First-principles data

mBEEF run on In3AlPAs3 (Pm), neutral In interstitial, 32-atom cell, from the pure elements (remark: doubtful: it includes the strain energy of another functional's geometry) finished: E_form = 3.58 eV
r²SCAN run on La3Cu4Zn7 (C2/m), neutral La vacancy (site 1 of 2), 28-atom cell, from the pure elements finished: E_form = 2.74 eV